First-principles data

SevenNet-l3i5 (machine-learned potential) run on trigonal MgCdZn4Te6 (P3m1) finished: lowest optical phonon at the zone centre (negative if imaginary) = 21.76 cm⁻¹
r²SCAN run on U3Si (I4/mmm), started as Fmmm finished: lowest optical phonon at the zone centre (negative if imaginary) = 27.20 cm⁻¹
PET-OMat-S (machine-learned potential) run on trigonal PtNi3Ge2 (P3m1) finished: lowest optical phonon at the zone centre (negative if imaginary) = 39.85 cm⁻¹
MACE-MPA-0 (machine-learned potential) run on hexagonal PtAu4In (P-6m2) finished: lowest optical phonon at the zone centre (negative if imaginary) = -38.65 cm⁻¹
SevenNet-0 (machine-learned potential) run on RuIrAg3Al5 (Cm) finished: lowest optical phonon at the zone centre (negative if imaginary) = -33.44 cm⁻¹
PBEsol run on Zr2CoIn8 (P4/mmm) finished: lowest optical phonon at the zone centre (negative if imaginary) = 53.34 cm⁻¹
PET-OMAD-S (machine-learned potential) run on tetragonal IrRh6Zn (P4/mmm) finished: lowest optical phonon at the zone centre (negative if imaginary) = 125.8 cm⁻¹
MACE-MPA-0 (machine-learned potential) run on tetragonal MgZrCuRh (P-42m) finished: lowest optical phonon at the zone centre (negative if imaginary) = 42.93 cm⁻¹
MACE-MPA-0 (machine-learned potential) run on orthorhombic LaCo4Si (Cmmm) finished: lowest optical phonon at the zone centre (negative if imaginary) = 76.22 cm⁻¹
SevenNet-l3i5 (machine-learned potential) run on HfZrCo2Pt2Zn2 (P-4m2) finished: lowest optical phonon at the zone centre (negative if imaginary) = 26.88 cm⁻¹
PET-MAD-S 1.6 (machine-learned potential) run on monoclinic Li6Sr4TaNbN8 (C2) finished: lowest optical phonon at the zone centre (negative if imaginary) = 56.77 cm⁻¹
PET-OMat-S (machine-learned potential) run on tetragonal Sc3NiZn2 (P4/mmm) finished: lowest optical phonon at the zone centre (negative if imaginary) = 95.35 cm⁻¹
SevenNet-0 (machine-learned potential) run on hexagonal ZnAgSb (P63mc) (remark: doubtful: it relaxed to a cell whose proportions differ from the given one's by over 8%) finished: lowest optical phonon at the zone centre (negative if imaginary) = 36.79 cm⁻¹
PET-OMat-S (machine-learned potential) run on Tl2CaMn2Te4 (C2/m) finished: lowest optical phonon at the zone centre (negative if imaginary) = 20.01 cm⁻¹
HSE06 run on SrCd3Al2 (P6/mmm) finished: lowest optical phonon at the zone centre (negative if imaginary) = 42.52 cm⁻¹
MACE-MPA-0 (machine-learned potential) run on monoclinic Ca2LaAsO6 (P21/c) finished: lowest optical phonon at the zone centre (negative if imaginary) = 68.76 cm⁻¹